| Formula | Symmetry | System | Functional | Remark | Result |
|---|---|---|---|---|---|
| wurtzite BeO | P63mc | Nb on Be's site | DFT-r2SCAN | may be far off, from a poor partition | Bader charge of the Nb atom (defect charge -4) -1.08 e |
| GaAlSb2 | P-4m2 | Nb on Al's site, an ordered alloy | r2SCAN+rVV10 | - | Bader charge of the Nb atom (defect charge +1) 1.06 e; Bader charge of the Nb atom (defect charge 0) 0.97 e |